First-principles data

When ordered Al₀.₅In₀.₅WO₄ (space group P3̄m1, No. 164) is calculated with PBEsol, the lowest optical-branch frequency at the BZ center (negative for an imaginary mode) is 25.88 cm⁻¹, the orientationally averaged electronic relative permittivity ε_r,∞ is 3.460, the n_∞ (orientational average) is 1.860 and the optical birefringence (extraordinary minus ordinary) is -0.064.
We ran PBEsol on YLaSbN₂ (space group I4mm, No. 107) and found that its lowest optical-branch frequency at the BZ center (negative for an imaginary mode) is 54.18 cm⁻¹.
When MoHfN₂ (space group Pmmn, No. 59) is calculated with PET-OMat-S (machine-learned potential), the lowest optical-branch frequency at the BZ center (negative for an imaginary mode) is -146.0 cm⁻¹.
When cubic CdF₂ (-0.75% uniaxial strain parallel to [111]) is calculated with r2SCAN, the lowest optical-branch frequency at the BZ center (negative for an imaginary mode) is 229.3 cm⁻¹.